Calculated properties

formula & space group & system & theory & remark & result \\
\hline
monoclinic Cd$_{3}$Se$_{2}$Sn$_{3}$Te$_{4}$ & Cm & - & r2SCAN+rVV10 & - & ΔH$_{f}$ -0.39 eV/atom \\
monoclinic AuGaSe$_{2}$ & C2/m & on the lattice of AuAlSe2 & vdW-DF2 & - & density of states N(E) averaged over approximately E$_{F}$ ± 0.2 eV 0.137 states/eV per atom \\
rhombohedral Ta$_{7}$Zn$_{6}$ & R$\bar{3}$m & - & r2SCAN & - & density of states N(E) averaged over approximately E$_{F}$ ± 0.4 eV 0.449 states/eV per atom \\
monoclinic Ba$_{2}$IrLaO$_{6}$ & C2/m & - & MACE-MPA-0 (machine-learned potential) & - & average volume per atom 16.2 A^3/atom \\
monoclinic MnO$_{4}$TiV & Cm & - & PBEsol & - & average volume per atom 10.2 A^3/atom \\
P2-NaCoO2 & P63/mmc & +1.5% shear strain between [1-100] and [0001] & HSE06 & doubtful: two programs disagree under PBEsol & theoretical bandgap energy 4.03 eV \\
monoclinic C$_{22}$H$_{17}$N & C2 & at 1 GPa & HSE06+D3 & - & theoretical lowest direct bandgap 3.694 eV \\
KTlInF7 & Imma & Imm2 order with 0% unlike pairs & B1WC & doubtful: it includes the strain energy of another functional's geometry & ΔE relative to the Amm2 configuration -2.022 meV atom⁻¹ \\
rhombohedral BeHg$_{4}$S$_{5}$ & R3m & - & PET-OMat-S (machine-learned potential) & - & wavenumber of the lowest-lying optical phonon at the Brillouin zone centre (negative if imaginary) 21.56 1/cm \\
cubic AgLaZn$_{2}$ & Fm$\bar{3}$m & - & vdW-DF-cx & - & average volume per atom 19.8 A^3/atom \\
orthorhombic C$_{4}$Ge$_{3}$Si$_{3}$ & Imm2 & - & r2SCAN+D3(BJ) & - & theoretical bandgap energy 0.00 eV \\
monoclinic Cl$_{4}$Ge$_{2}$H$_{2}$ & P2$_{1}$/c & on the lattice of Si2H2Cl4 & HSE06+D3(BJ) & - & theoretical bandgap energy 5.40 eV \\